Computed values

Q: What does ωB97M-V//r2SCAN+rVV10 give for the reaction Mn* + 2 Cl* + pyridine(g) → Mn vacancy + MnCl2(py)(g) (py = pyridine) at a top Mn atom (originally bonded to 5 Cl) on (10-14) facet of MnCl2 (1.58 nm² cell) (remark: not checked against measurements)?
A: The overall reaction energy, normalised to the number of atoms removed is 1.78 eV.

Task: estimate the RPBE ΔSCF on r2SCAN+rVV10 geometries result for an O atom (bonded to C, and to Ru of the surface) of intact adsorbed acetic acid on bare Ru(0001) (coverage 0.99 per nm²) (remark: not checked against measurements).
Answer: BE(O 1s) + Φ(adsorbate-free surface) − BE(O 1s, O bonded to C in AcOH gas) -1.07 eV

Task: estimate the HSE06 result for the C(i) defect in beta-SiC (in its lowest form at each charge) (remark: not checked against measurements).
Answer: change in defect formation energy at -1.5% volumetric strain under hydrostatic deformation, charge state +1, Fermi level at the VBM 259 meV, change in defect formation energy at +1.5% volumetric strain under hydrostatic deformation, charge state +1, Fermi level at the VBM -252 meV, formation energy shift for q = +1 at EF = EV under -2% in-plane biaxial strain on (001), energetically preferred orientation 296 meV, formation energy shift for q = +1 at EF = EV under +2% in-plane biaxial strain on (001), energetically preferred orientation -570 meV, change in defect formation energy at -1% strain under uniaxial stress along [110] for charge state +1, most favorable orientation, Fermi level at the VBM 125 meV and change in defect formation energy at +1% strain under uniaxial stress along [110] for charge state +1, most favorable orientation, Fermi level at the VBM -157 meV

Q: What does r2SCAN give for a Zn atom (with a share of the trapped electrons; neighbours O at 1.84 and 1.98 Å; nearest metal Ga at 2.45 Å; 1.33 Å from the defect) at an O vacancy (charge 0; the missing O was bonded to 1 In, 1 Ga and 1 Zn; nearest metals Zn at 1.3 Å, Ga at 2.0 Å, In at 2.4 Å, Ga at 3.2 Å and Ga at 3.5 Å) in a-InGaZnO4 cooled at a rate of 270 × 10¹² K/s (remark: not checked against measurements; a learned potential made the glass; with the core hole its sign may differ)?
A: The initial-state Zn 1s core-level binding energy shift relative to the Zn average in the defect-free film is 1.03 eV and the change in the atom's initial-state Zn 1s binding energy on introducing the defect is 1.38 eV.

Q: What does detailed balance with unit sticking on rev-vdW-DF2 give for Al(N(CH3)2)2F/CoAl(110) (Al/Co termination) (remark: this method missed its lab check on binding energies)?
A: The base-10 logarithm of the desorption rate constant in s⁻¹ at 200 °C is -7.1, the base-10 logarithm of the desorption rate constant in s⁻¹ at 300 °C is -2.5 and the base-10 logarithm of the desorption rate constant in s⁻¹ at 400 °C is 0.7.

Q: What does PBE0-D3(BJ) give for gaseous ZrCl3(OEt)?
A: The d_Zr-Cl (central atom-ligand bond) is 2.344 Å, the d_Zr-O (central atom-ligand bond) is 1.861 Å, the IAO charge on the central Zr is 1.36 e and the net Bader charge on the Zr center is 2.45 e.

Q: What does harmonic transition-state theory on RPBE//rev-vdW-DF2 give for the reaction SiFI2* → SiFI* + I* on Si-terminated hexagonal MoSi2(10-11) (remark: the surface itself rearranges)?
A: The log10(k_rev/s⁻¹) at 300 °C, per site at unit coverages is 5.9.

Q: What does HSE06 give for H_i defect in amorphous In-Zn oxide, cation ratio In:Zn = 1:1 (remark: a learned potential made the glass; not checked against measurements)?
A: The std. dev. over sites of the lowest single-hop barrier for the proton to move to another O, charge +1 is 0.29 eV.